At the r2SCAN level, a Ga atom (bonded to 4 O; 3.94 Å from the defect) at interstitial H (charge -1; as H on metal; nearest metals Zn at 1.7 Å, Ga at 1.9 Å, In at 3.0 Å, In at 3.3 Å and Zn at 3.4 Å) in non-crystalline InGaZnO4 (remark: not checked against measurements; a learned potential made the glass; usually not the lowest form at this charge; without the cell's charged background, about 0.2 eV higher per unit of positive charge; with the core hole its sign may differ) shows a ΔE_B(Ga 1s, initial state) with respect to the pristine-film Ga average of -0.20 eV and a Ga 1s BE shift (initial state only, same atom, defective minus pristine) of -0.11 eV.